Computed values

[r2SCAN] monoclinic HfO2, barium–tantalum defect pair (Ba_{Hf}–Ta_{Hf}), net spin 1 μB at charge +2 and 0 μB at charge +1 (remark: one charge would lose its carrier to a band; the host also self-traps holes; such energies were too low in their lab check): E_opt (vertical), hole photoionization to the valence band from charge +2 = 1.10 eV
[HSE06] S3SeZn4 (P-43m, no. 215), magnesium substituting for zinc (Mg_{Zn}), an ordered alloy: only stable charge state q = 0.00 e
[HSE06 on r²SCAN geometries] InGaZnO4 (amorphous, quench rate = 3 K/ps), O atom (of a hydroxyl; neighbours Ga at 1.95 Å (which has 4 O), Zn at 2.05 Å (4 O), Zn at 2.11 Å (4 O); H at 1.021 Å; 1.02 Å from the defect) at an O vacancy holding two H (charge +2; as one H on metal and a hydroxyl; the missing O was bonded to 2 In and 2 Zn; nearest metals In at 2.1 Å, In at 2.1 Å, Zn at 2.2 Å, Zn at 2.5 Å and Ga at 3.4 Å) (remark: such values missed their lab check; a learned potential made the glass): oxygen-17 quadrupolar coupling C_Q = -2.78 MHz, η (EFG) = 0.86
[r²SCAN+rVV10] AlAs4In3 (P-43m, no. 215), iron in an interstitial position (Fe_{i}), an ordered alloy: nearest-neighbour distance d_NN of Fe (neighbour: As), charge +2 = 2.48 angstrom, nearest-neighbour distance d_NN of Fe (neighbour: As), charge +1 = 2.45 angstrom
[rev-vdW-DF2] dissociation of H from adsorbed SiHOC(CF3)(CHC(CF3)(O)), leaving SiOC(CF3)(CHC(CF3)(O))* with H* also adsorbed, at Ir(100) (remark: this method missed its lab check; the barrier may be far too high, as the top wasn't joined to the reactant; no saddle, as the path falls straight to the products): ΔE_max of the proposed path vs. adsorbed reactant = 0.83 eV
[PBEsol on r²SCAN geometries] NTa2 (P-31m, no. 162), iridium diffusion by exchange with a vacancy, on Ta's site, paired with a vacancy of Ta (remark: the same calculation in r2SCAN missed its lab check): Q at fixed vacancy concentration = 2.78 eV
[optB88-vdW//rev-vdW-DF2] elementary step Al(CH3)2Cl* → Al(CH3)Cl* + CH3* on NiAl(110) (Al/Ni termination) precovered with 3.2 PF3 per nm², 0.94 nm² cell (remark: the same calculation in rev-vdW-DF2 missed its lab check on clean surfaces' barriers): E_TS relative to the gas-phase reactant = -0.52 eV, TS energy shift, covered minus clean surface, gas-referenced = 0.40 eV
[HSE06] near-interface V_Ga for SiO2 on polar-face GaN, 3.9 Å into the GaN from interface 2, the N face, (000-1), of GaN against SiO2, at a site bonded to 4 N (remark: one site in one model): total spin magnetic moment (q = -3) = 0.00 μB, shortest distance between N atoms on opposite sides of the vacancy, charge state -3 = 3.46 angstrom